| compound | case | method | Bader charge of the reacting Mo atom at the transition state [e] | Bader charge of the reacting Ru atom at the transition state [e] | Bader charge of the reacting C atom at the transition state [e] |
|---|---|---|---|---|---|
| bare Mo(110) slab | reaction RuCpEt(CO)2 → Ru(C5H5)(CO)2* + Et* (RuCpEt(CO)2 = dicarbonyl(cyclopentadienyl)(ethyl)ruthenium), cell footprint 1.12 nm² | r2SCAN+rVV10 | 0.52 | 0.58 | -0.36 |